First-principles data

Q: What does DFT (r2SCAN) give for Ge5As3 (P4/mmm) (P4/mmm order with 42% unlike pairs) (remark: doubtful: it includes the strain energy of another functional's geometry)?
A: The total energy with respect to the Pm-3m-ordered phase is 39.14 meV/atom.